Calculated properties

We ran PBE0-D3(BJ)//ωB97X-D3(BJ) on the gas-phase ligand exchange Ti(N(CH3)2)3Cp + Al(CH3)3 → Ti(N(CH3)2)2(CH3)Cp + Al(N(CH3)2)(CH3)2 (remark: not checked against measurements) and found that its reaction enthalpy ΔHr (298 K) is -2.6 kJ mol⁻¹. When the recoil ejection of N from the surface of clean Mo(110) + 10.7 N/nm² (10.2 eV primary knock-on atom N, 0.33 Å deeper than the outermost atom, 3 N–Mo bonds to the slab, directed along the normal toward vacuum, 0.84 nm² cell, 0 K, one simulation) is calculated with r²SCAN molecular dynamics, the increase in potential energy at t = 4.63 fs is 1.12 eV, the increase in potential energy at t = 9.69 fs is 2.95 eV, the increase in potential energy at t = 14.42 fs is 4.29 eV, the increase in potential energy at t = 20.76 fs is 5.10 eV, the increase in potential energy at t = 27.67 fs is 5.60 eV and the increase in potential energy at t = 36.48 fs is 6.14 eV.